Simulation summary

When a Zn atom (bonded to 4 O; 3.81 Å from the defect) at an O vacancy holding one H (charge +1; as H on metal; the missing O was bonded to 3 Ga; nearest metals Ga at 1.9 Å, Ga at 2.4 Å, Ga at 2.8 Å, Zn at 2.9 Å and Zn at 3.4 Å) in amorphous Ga-Zn oxide (Ga:Zn = 1:1) is calculated with LAK on r2SCAN geometries (remark: such values missed their lab check; a learned potential made the glass), the quadrupole coupling C_Q of ⁶⁷Zn is -30.4 MHz.
We ran HSE06 on r2SCAN geometries on a Zn atom (bonded to 4 O; 2.40 Å from the defect) at interstitial H (charge -1; as a hydroxyl; nearest metals Zn at 2.4 Å, Zn at 2.4 Å, In at 2.6 Å, Zn at 2.7 Å and In at 2.9 Å) in a-InZnO (In:Zn = 1:5) (remark: such values missed their lab check; a learned potential made the glass; it may ionize in a larger cell; metals trap two of the electrons, and in HSE06 such forms are almost never as stable as charge +1; the sign means little, as η is near 1) and found that its quadrupole coupling C_Q of ⁶⁷Zn is -12.2 MHz.
When a Zn atom (bonded to 4 O; 3.44 Å from the defect) at an O vacancy (charge +2; the missing O was bonded to 1 Ga and 3 Zn; nearest metals Zn at 2.3 Å, Zn at 2.4 Å, Zn at 2.5 Å, Ga at 3.1 Å and Zn at 3.4 Å) in a-GaZnO (Ga:Zn = 1:5) is calculated with HSE06 on r2SCAN geometries (remark: such values missed their lab check; a learned potential made the glass; includes a lasting rearrangement of the glass), the quadrupole coupling C_Q of ⁶⁷Zn is -22.9 MHz.
When a Zn atom (bonded to 3 O and 1 H; to 4 O without the defect; 2.12 Å from the defect) at an O vacancy holding one H (charge +1; as H on metal; the missing O was bonded to 1 Ga and 3 Zn; nearest metals Ga at 1.7 Å, Zn at 2.2 Å, Zn at 2.3 Å, Zn at 2.6 Å and Zn at 3.4 Å) in a-GaZnO (Ga:Zn = 1:2) is calculated with LAK on r2SCAN geometries (remark: such values missed their lab check; a learned potential made the glass), the quadrupole coupling C_Q of ⁶⁷Zn is 43.5 MHz.
When a Zn atom (bonded to 4 O; 3.64 Å from the defect) at interstitial H (charge -1; as a hydroxyl; nearest metals Zn at 2.4 Å, Ga at 2.4 Å, In at 2.6 Å, In at 2.8 Å and Zn at 3.0 Å) in a-In–Ga–Zn–O with cation ratio In:Ga:Zn = 2:1:3 is calculated with r2SCAN (remark: such values missed their lab check; a learned potential made the glass; metals trap two of the electrons, and in HSE06 such forms are almost never as stable as charge +1; the sign means little, as η is near 1), the quadrupole coupling C_Q of ⁶⁷Zn is -19.9 MHz and the field-gradient asymmetry η is 0.92.
When a Zn atom (neighbours O at 1.95, 1.98 and 1.99 Å; H at 1.67 Å; nearest metal Zn at 3.00 Å; 1.67 Å from the defect) at an O vacancy holding one H (charge +1; as H on metal; the missing O was bonded to 1 In and 3 Zn; nearest metals Zn at 1.9 Å, Zn at 2.0 Å, In at 2.3 Å, Zn at 2.6 Å and Zn at 3.4 Å) in a-InZnO (In:Zn = 1:2) is calculated with r2SCAN (remark: such values missed their lab check; a learned potential made the glass), the quadrupole coupling C_Q of ⁶⁷Zn is -7.6 MHz and the field-gradient asymmetry η is 0.49.